Computed values

[HSE12s] Ir3Si2 (P-3m1): density of states within about 0.2 eV of the Fermi energy = 0.172 states/eV per atom
[SOGGA] LiAg2TaSe4 (I-4): V/N = 24.8 Å3/atom
[BLYP] PtF4 (platinum tetrafluoride) (I41md) (remark: doubtful: the cell's symmetry or starting geometry may have kept it from a lower structure): m_e* = 4.33 m0
[MACE-MPA-0 (machine-learned potential)] Ir8FeCo (Cmmm): E_form = -0.01 eV/atom
[PET-MAD-S 1.6 (machine-learned potential)] PtZrSnSe6 (P-31m) (remark: doubtful: it includes the strain energy of another functional's geometry): E_form = -0.80 eV/atom
[AM05] ordered W0.75Mo0.25Ge0.5Si1.5 (Pm), +3% uniaxial strain along [010]: density of states within about 0.4 eV of the Fermi energy = 0.161 states/eV per atom
[r2SCAN] Zr2PdLi3Al2 (P3m1): V/N = 16.9 Å3/atom
[optPBE-vdW] Na2ScAsSe2S2 (P2/m), on the lattice of Na2ScSbSe2S2 (remark: doubtful): m_e* = 0.27 m0